DFT results

With rev-vdW-DF2 on r²SCAN+rVV10 geometries, we obtain for the reaction S-S + HBr → S-Br + H-S of one molecule with one S-S bond in amorphous GeS2 network (one 2.05 Å S–S bond picked for a low transition state, attacked S bonded to 1 S and 1 Ge, leaving S bonded to 1 S and 1 Ge at 101° to the bond) (remark: not checked against measurements; a learned potential made the glass) an energy of the molecule beside the bond before it reacts (relative to the free gas and the empty glass) of -0.48 eV.

Calculations on the reaction Mn(CH3CN)* + 2 Cl* → Mn vacancy + MnCl2(CH3CN)(g) at a top Mn atom (originally bonded to 5 Cl) on MnCl2(10-14) (lateral cell area of 1.58 nm²) with r²SCAN+rVV10 (remark: not checked against measurements) yield a desorption energy of the etch product of 2.80 eV.

Calculations on the (6-1-50) surface plane of cobalt metal (Co) in P63/mmc (unreconstructed stepped surface, (10-10) terraces with closely spaced top two planes, PBEsol minimum-energy edge termination with 7-fold coordinated Co as its least coordinated atom) with r²SCAN+rVV10 on rescaled PBEsol geometries (remark: not checked against measurements) yield a work function of 4.71 eV. Measurements on Co (phase not stated) find a work function of 5 eV (typical literature value).

With r²SCAN-D4/SMD//B3LYP-D4, we obtain for aqueous-phase scission of the silicon–oxygen bond in SiF3-OSiH3 (a molecular model for SiO2) by the HF2⁻ ion (explicit solvation by 2 further H2O, 1 mol dm⁻³ etchant, by an associative mechanism) (remark: this method missed its lab check; rough, as its top isn't a saddle) a Gibbs energy barrier at 25 °C (largest rise from the reactants or any minimum reached first) of 23.7 kJ/mol and a log10 of the Eyring rate per bond in s⁻¹ (25 °C, 1 mol/L of etchant) of 8.6.

With r²SCAN on HSE06 geometries, we obtain for Ga on Al's site next to N on O's site in alpha-Al2O3 in R-3c (charge +2, spin 1/2, about C1 symmetry, nucleus: N with 1 O at 1.44 Å and 3 Al at 1.96 to 2.10 Å, part of the defect and with the most spin) (remark: in a test radical the isotropic part was over 25% off the all-electron value) an isotropic ¹⁴N hyperfine coupling a of 54.6 MHz and an axial ¹⁴N hyperfine coupling b (A∥ = a + 2b) of 39.3 MHz.

With r²SCAN+rVV10, we obtain for the reaction BH3 → BH2* + H* (dissociative adsorption) on bare cubic TaN(100), distorted (1.54 nm² slab cell) (remark: its electronic state is in doubt; the ideal slab's distortion is peculiar to this cell) a Bader charge of the reacting B atom at the transition state of 1.55 e and a Bader charge of the reacting H atom at the transition state of -0.42 e.

With r²SCAN ΔSCF on r²SCAN+rVV10 geometries, we obtain for a C atom (in C2H6N; bonded to 3 H and N; one of 2 alike) of the adsorbed product of the step SiMe3(NMe2) → SiMe3* + NMe2* on clean (110)-oriented InAs surface (coverage = 0.64/nm2) (remark: its lab check passed, but had no case like this; the product may have lower forms) a core-level C 1s binding energy (from the vacuum level of the adsorbate-free surface, calibrated to one measured line) of 289.51 eV.

With rev-vdW-DF2, we obtain for SiHCl3* → SiCl3* + H* on O-precovered, Si-terminated tetragonal WSi2(112) (12.9 O/nm²) (simulation cell of 1.24 nm² in the surface plane) (remark: this method missed its lab check on clean surfaces' barriers; the surface itself rearranges; may include a further rebuilding of the surface) an activation barrier from the adsorbed reactant of 1.21 eV, a reverse activation barrier from the separately adsorbed products of 1.56 eV, an energy of the transition state relative to the gas-phase reactant of 0.71 eV and an energy of the transition state less that on the clean surface, both relative to the gas of 0.65 eV.